Calculated properties

compound; space group; functional; computed Eg [eV]
Sc3N2; R-3m; HISS; 0.00